DFT results

Within r²SCAN, a substitutional nitrogen impurity (N_O) in low-density (4.75 g cm⁻³) amorphous InGaZnO₄ (remark: a learned potential made the glass; not checked against measurements, and a related check on crystals missed; the sites that gave a value needn't be typical) is found to have a std. dev. of ΔEr among sites (O vacancy filling, reactant ½N₂, charge state +2 to -1, Fermi level at the CB minimum) of 0.60 eV.
the N_O defect in a-In-Ga-Zn-O with a cation ratio of In:Ga:Zn = 4:2:3 was studied in DD-PBE0 (remark: a learned potential made the glass; not checked against measurements, and a related check on crystals missed; the sites that gave a value needn't be typical), where its std. dev. of ΔEr among sites (O vacancy filling, reactant ½N₂, charge state +2 to -1, Fermi level at the CB minimum) equals 0.81 eV.